Computed values

Si0.5Ge0.5(100)-(2×1) slab with one H adsorbed on each atom of the surface dimers, tricarbonyl(trimethylenemethane)ruthenium adsorbed, 1.22 nm² cell by ωB97M-V//r²SCAN+rVV10 (remark: not checked against measurements; one random arrangement of the alloy) → molecular adsorption energy (negative if bound) -0.52 eV
loss of one I atom from adsorbed SiFI3 to the surface, forming SiFI2* and I*, on Si-terminated Mo3Si(110) by harmonic transition-state theory on rev-vdW-DF2 (remark: this method missed its lab check on barriers; the barrier may be too low, as DFT didn't follow the whole path) → log10 of the forward rate constant in s⁻¹ (200 °C) 10.9, log10 of the forward rate constant in s⁻¹ (300 °C) 11.2, log10 of the forward rate constant in s⁻¹ (400 °C) 11.4, log10 of the backward rate constant in s⁻¹ (300 °C, per site at unit coverages) 6.1, log10 of the reaction probability per collision from the gas (300 °C) 0.0
an isolated pair of neutral Ru and W atoms, lowest electronic state found, positive if the W end is positive by scalar-relativistic r²SCAN → dipole moment (1.4 Å apart) 0.00 D, dipole moment (1.5 Å apart) 0.36 D, dipole moment (1.6 Å apart) 0.76 D, dipole moment (1.8 Å apart) -0.95 D, dipole moment (2 Å apart) -0.55 D
the reaction Ru(C6H6)(chd)* → Ru(chd)* + C6H6* on Ru(0001) precovered with 7.5 H per nm², 1.59 nm² cell, chd: 1,3-cyclohexadiene by r²SCAN+rVV10//rev-vdW-DF2 (remark: the same calculation in rev-vdW-DF2 missed its lab check on clean surfaces' barriers; the path may rise further; only an estimate, as no saddle converged) → activation barrier from the adsorbed reactant 1.02 eV
amorphous HfO2 with 6.7 OH per nm², reaction Hf(NEtMe)4 → HfC12H32N4(H)* (in which the surface's O-H bond parts, with what it took from the surface in brackets; Hf(NEtMe)4 = tetrakis(ethylmethylamido)hafnium) at a full inhibitor layer of trimethoxy(propyl)silane (bound by Si(nPr)(OMe)3 + H* → SiC5H13O2* + CH4O; 2.5 per nm²), less one molecule per cell,, 1.19 nm² cell by r²SCAN+rVV10 (remark: not checked against measurements; one patch of a glass that a learned potential made) → transition-state energy (relative to the separated reactants) -0.63 eV, shift of the transition-state energy by the inhibitor (inhibited less uninhibited surface, each at its best site) 0.98 eV, reaction energy (from the separated reactants to the adsorbed products) -0.85 eV
am-InGaZnO4, In atom (bonded to 6 O; 2.67 Å from the defect) at interstitial H (charge -1; as a hydroxyl; nearest metals Ga at 2.5 Å, In at 2.7 Å, In at 2.9 Å, In at 2.9 Å and Zn at 3.0 Å) by r²SCAN (remark: not checked against measurements; a learned potential made the glass; it may ionize in a larger cell; metals trap two of the electrons, and in HSE06 such forms are almost never as stable as charge +1; includes a lasting rearrangement of the glass; without the cell's charged background, about 0.2 eV higher per unit of positive charge; with the core hole its sign may differ) → initial-state In 1s binding-energy shift (relative to its element's mean in the defect-free film) 0.18 eV, initial-state In 1s binding-energy shift (relative to the same atom without the defect) 0.45 eV
reaction hfac* → CHC(CF3)O* + CF3CO* on Rh(111), hfac: hexafluoroacetylacetonate by RPBE//rev-vdW-DF2 → activation barrier from the adsorbed reactant 0.60 eV
gas-phase reaction Ag(iPr-amd) → Ag + iPr-amd, iPr-amd: N,N'-diisopropylacetamidinato by a collision-limit estimate on PBE0-D3(BJ) (remark: not checked against measurements) → log10 of an upper bound on the high-pressure rate constant in s⁻¹ (200 °C) -3.4, log10 of an upper bound on the high-pressure rate constant in s⁻¹ (300 °C) 0.1, log10 of an upper bound on the high-pressure rate constant in s⁻¹ (400 °C) 2.6
Ni(cyclo[C(CHCH3)CHCHCHCH]) adsorbed on Al/Ni-terminated NiAl(110) precovered with 2.1 I per nm², 0.94 nm² cell by RPBE//rev-vdW-DF2 (remark: the same calculation in rev-vdW-DF2 missed its lab check on clean surfaces) → formation energy (against Ni(s), CH4(g) and H2(g)) 8.89 eV, change in adsorption energy from the clean surface (positive if weaker) 0.09 eV
diamond cubic Si in Fd-3m, interstitial Fe, charge 0, spin 1, about Td symmetry, nucleus: Si with 4 Si at 2.35 to 2.38 Å and 1 Fe at 2.74 Å, 2.74 Å from the atom with the most spin, mean of 6 alike by DD-PBE0 on HSE06 geometries → net spin on the atom (in its Voronoi cell) -0.025 electrons
reaction TiCp2* → Ti(Cp)* + (Cp)* on Al-terminated Al3Ti(110) by harmonic transition-state theory on RPBE//rev-vdW-DF2 (remark: a bond is so stretched that an adsorbate may be little more than its pieces) → log10 of the forward rate constant in s⁻¹ (200 °C) 12.6, log10 of the forward rate constant in s⁻¹ (300 °C) 12.6, log10 of the forward rate constant in s⁻¹ (400 °C) 12.6
p(2×1)-O/Mo(110) (0.5 ML, threefold hollow), Mo atom (in Cl4Mo; bonded to 4 Cl, and to 2 O of the surface) of reacted MoCl5 (split into Cl4Mo (on Mo and O) and Cl (on Mo)), coverage 0.89 per nm² by RPBE ΔSCF on r²SCAN+rVV10 geometries (remark: its lab check passed, but had no case like this; other products may be lower; about the mean of a spin-split line; less sure for a transition metal in a compound) → core-level Mo 3d5/2 binding energy (from the Fermi level, calibrated to one measured line) 228.72 eV, core-level Mo 3d5/2 binding-energy shift (relative to the substrate's own line) 0.82 eV
chain-C6 adsorbed on Ir(211), chain-C6: a chain of bare carbon atoms by rev-vdW-DF2 (remark: this method missed its lab check) → formation energy (against CH4(g) and H2(g)) 9.20 eV
SiO2 on relaxed Si0.5Ge0.5(001), O atom (bonded to 2 Si at 1.63 to 1.67 Å with an angle of 117°; 3.1 Å from the defect's centre; 0.4 Å into the amorphous SiO2 from the interface) at a Ge dangling bond (backed by two Si and one Ge) (charge +1; 1.7 Å into the Si0.5Ge0.5 from the interface) in a stack by HSE06 ΔSCF (remark: atoms' shifts narrowly missed their lab check; one small model of the interface; the alloy is an ordered stand-in) → core-level O 1s binding-energy shift (relative to the mean line inside the amorphous SiO2 without the defect) -0.85 eV
the gas-phase dissociative ionization e⁻ + GaHMe → GaMe⁺ + H + 2 e⁻ by PBE0-D3(BJ)//ωB97X-D3(BJ) (remark: not checked against measurements) → thermochemical threshold energy at 0 K 9.32 eV
reaction Al(Cp)* → Al* + (Cp)* on Al-terminated θ-CuAl2(001) precovered with 10.9 Al per nm², 1.46 nm² cell by optB88-vdW//rev-vdW-DF2 (remark: the same calculation in rev-vdW-DF2 missed its lab check on clean surfaces' barriers; the surface itself rearranges) → activation barrier from the adsorbed reactant 0.57 eV
fluorinated monoclinic ZrO2(-111), with 18.0 F per nm², band of the Zr-F stretch of F bonded to two Zr (mixed with the antisymmetric Zr-F stretch of F bonded to three Zr; skeletal bend at Zr bonded to five F and three O; 6 modes per cell), 1.3 nm² cell by GGA-PBEsol → mean length of the stretching bonds 2.014 Å
CO-covered Si-terminated Mo5Si3(110), 1.01 nm² cell by harmonic free energies on r²SCAN+rVV10//rev-vdW-DF2 (remark: not checked against measurements; rough, and ignores reactions) → equilibrium coverage (200 °C, under 10 Pa of CO) 4.0 per nm², equilibrium coverage (300 °C, under 10 Pa of CO) 4.0 per nm², equilibrium coverage (400 °C, under 10 Pa of CO) 1.0 per nm²
the gas-phase dissociative ionization e⁻ + CuO → Cu⁺ + O + 2 e⁻ by B2GP-PLYP-D3(BJ)//ωB97X-D3(BJ) (remark: not checked against measurements) → thermochemical threshold energy at 0 K 10.51 eV
gas-phase reaction MoOCl → MoCl + O by PBE0-D3(BJ) (remark: not checked against measurements) → reaction enthalpy at 298 K 580.0 kJ/mol, reaction entropy at 298 K and 1 bar 119 J/(mol K)
W in place of one N atom 0.8 Å below the N-terminated ε-TaN(10-11) surface, W relaxes off the site by rev-vdW-DF2 (remark: this method missed its lab check on pure metals; reference state: metastable, as a structure with a displaced host atom lies over 1 eV lower) → segregation energy (from the like site 4.8 Å deep, negative if this site is favored) -6.28 eV
a-In–Ga–Zn–O with cation ratio In:Ga:Zn = 4:1:1, O atom (bonded to 4 In; 3.46 Å from the defect) at interstitial H (charge -1; as a hydroxyl; nearest metals Ga at 2.4 Å, In at 2.6 Å, In at 2.7 Å, In at 2.8 Å and In at 3.2 Å) by r²SCAN (remark: not checked against measurements; a learned potential made the glass; metals trap two of the electrons, and in HSE06 such forms are almost never as stable as charge +1; includes a lasting rearrangement of the glass; without the cell's charged background, about 0.2 eV higher per unit of positive charge; with the core hole its sign may differ) → initial-state O 1s binding-energy shift (relative to its element's mean in the defect-free film) 0.10 eV, initial-state O 1s binding-energy shift (relative to the same atom without the defect) -0.08 eV
wurtzite GaN alloyed with Be and Ti at 8.33% and 8.33% of the cation sites, respectively, stress-free, one quasi-random Ga40Be4Ti4N48 cell, single domain by GGA-PBEsol (remark: not checked against measurements) → elastic constant C11 328 GPa, elastic constant C12 128 GPa, elastic constant C13 101 GPa, elastic constant C33 350 GPa, elastic constant C44 86 GPa
Cl⁺ fragment ion production via e⁻ + NHCl2 → NHCl + Cl⁺ + 2e⁻ in the gas phase by r²SCAN-D4//ωB97X-D3(BJ) (remark: not checked against measurements) → thermochemical threshold energy at 0 K 14.90 eV
Hf0.5Zr0.5O2:(Y,F) in the polar Pca2₁ phase, 6.25% cation-site Y and 3.12% anion-site F, stress-free, one quasi-random Hf15Zr15Y2O62F2 cell, single domain, axis 1 the long one and 3 along the polarization as counted from fluorite by GGA-PBEsol (remark: not checked against measurements) → piezoelectric constant e33 -1.36 C/m², piezoelectric constant e31 -1.46 C/m², piezoelectric constant e32 -1.52 C/m², piezoelectric constant e15 -0.24 C/m², piezoelectric constant e24 0.70 C/m²
Si₂Ge≡Si• centre near the HfO2/SiO2/Si0.75Ge0.25(001) interface, Si0.75Ge0.25 pseudomorphically strained to Si, 0.4 Å into the Si0.75Ge0.25 from interface 1, the upper (001) face of Si0.75Ge0.25 against SiO2, total charge 0, reaction: among the atoms of Si• + HF, a step that breaks Ge-Si, Hf-F and O-H and forms Si-F and Si-H by r²SCAN + transition-state theory with a kT/h prefactor (remark: one path at one site in one model; a more direct path may be much lower; not checked against measurements) → log10 of the zero-point-corrected forward rate per second (at 125 °C) -21.0, log10 of the zero-point-corrected forward rate per second (at 400 °C) -6.9, log10 of the zero-point-corrected reverse rate per second (at 125 °C) -12.1, log10 of the zero-point-corrected reverse rate per second (at 400 °C) -1.7
the reaction AlH(CH3)2* + RhCl(PF3)2* → AlH(CH3)2Cl* + Rh(PF3)2* on Al/Rh-terminated RhAl(110) by optB88-vdW//rev-vdW-DF2 (remark: this method puts whole depositions too far uphill; a bond is so stretched that an adsorbate may be little more than its pieces) → reaction energy (each species adsorbed separately) -0.86 eV
hydroxylated α-cristobalite SiO2(101) (single silanols, 4.9 OH/nm²), O atom (in C4H10AlO4; bonded to O and C; accepting an H bond from O) of the adsorbed product of the step O-AlMe(OiPr)* + O3 → O-Al(OiPr)(CH2-OOOH)* (earlier: AlMe2(OiPr) monomer binds at O-H and loses Me as CH4), coverage 0.61 per nm² by r²SCAN ΔSCF on r²SCAN+rVV10 geometries (remark: its lab check passed, but had no case like this; the product may have lower forms) → core-level O 1s binding energy (from the vacuum level of the adsorbate-free surface, calibrated to one measured line) 540.00 eV, core-level O 1s binding-energy shift (relative to the substrate's own line) 2.03 eV, initial-state part of the O 1s shift (relative to the substrate's own line) 2.37 eV, final-state (screening) part of the O 1s shift (relative to the substrate's own line) -0.34 eV
EtCp(ads) + O(ads) → cyclo[C(CHCH3)CHCHCHCH](ads) + OH(ads) on Ni(111) by r²SCAN+rVV10//rev-vdW-DF2 (remark: not checked against measurements) → reaction energy (each species adsorbed separately) -0.24 eV
NH2/NH3-terminated AlN(0001) (3:1, one adsorbate on each top Al atom), Al atom (bonded to 3 Cl, and to 3 N of the surface) of intact adsorbed AlCl3, coverage 1.00 per nm² by HSE06 ΔSCF on r²SCAN+rVV10 geometries (remark: not checked against measurements; the slab has an unscreened polarization field) → core-level Al 2p3/2 binding-energy shift (relative to Al bonded to 3 Cl in gaseous AlCl3) -5.10 eV
gaseous IrCp(C2Me2), name: (2-butyne)(cyclopentadienyl)iridium by binary-encounter-Bethe (BEB) theory on Hartree-Fock orbitals with an ωB97M-V threshold (remark: not checked against measurements; Hartree-Fock's electronic state may differ from DFT's) → electron-impact ionization rate coefficient (Maxwellian electrons, kT = 2 eV) 1.3e-15 m³/s, electron-impact ionization rate coefficient (Maxwellian electrons, kT = 3 eV) 8.1e-15 m³/s, electron-impact ionization rate coefficient (Maxwellian electrons, kT = 5 eV) 4.3e-14 m³/s, electron-impact ionization rate coefficient (Maxwellian electrons, kT = 10 eV) 2e-13 m³/s
SiI3OH on Si-terminated tetragonal WSi2(112) by rev-vdW-DF2 (remark: this method missed its lab check on binding energies) → harmonic free energy of adsorption at 10 Pa (200 °C) 0.60 eV, harmonic free energy of adsorption at 10 Pa (300 °C) 0.89 eV, harmonic free energy of adsorption at 10 Pa (400 °C) 1.17 eV